crystal  space group  method  remark  E_form [eV per atom]
Cu₂InAlSe₄  Aem2, #39  WC  doubtful: it includes the strain energy of another functional's geometry  -0.43
MgGaB4  Immm  DFT (PBEsol)  -  0.07
LaRu₂In₂B  P4/mmm, #123  DFT (PBEsol)  -  -0.37
In₂NP  Cm, #8  DFT (PBEsol)  -  -0.02
Ti3Co5Al4  Pmm2  DFT (PBEsol)  -  -0.43
Pt₂AuTe₆  P-31m, #162  hybrid DFT (HSE06)  -  -0.33
Au₄MnGa  Cmmm, #65  MACE-MPA-0 (machine-learned potential)  -  -0.12
Ta₅Cd₂C₃  R-3m, #166  DFT (r2SCAN)  -  -0.46